Computed values

Bi13Te12Se4Cl8 (0001) surface (R-3m) by r2SCAN+rVV10 => work function 6.9 eV
Gd2B5 (11-1) surface (P2_1/c) by DFT (r2SCAN) => work function 3.0 eV
Ir2B (10-11) surface (P6_3/mmc) by DFT (r2SCAN) => work function 5.4 eV
Ca3Lu2Ge5 (310) surface (Pnma) by DFT (r2SCAN) => work function 3.4 eV
Y2Si3 (001) surface (Cmcm) by DFT (r2SCAN) => work function 3.5 eV
Sc3Hf2B4N3 (01-18) surface (R-3m) by DFT (r2SCAN) => work function 3.0 eV
La3Mg3Ni2Zn (10-11) surface (P-62m), spin-paired calculation by DFT (r2SCAN) => work function 3.1 eV
SrNb4O8 (P63/mmc), (0001) surface by DFT (r2SCAN) => work function 1.9 eV
NbPt (016) surface (Pmmm) by DFT (r2SCAN) => work function 4.8 eV
ScW2Mo (110) surface (F-43m) by DFT (r2SCAN) => work function 4.3 eV
Cs2RuRh3Sb4 (010) surface (C222) by DFT-PBEsol => work function 1.1 eV
C15 lanthanum dialuminide (111) surface by DFT (r2SCAN) => work function 2.7 eV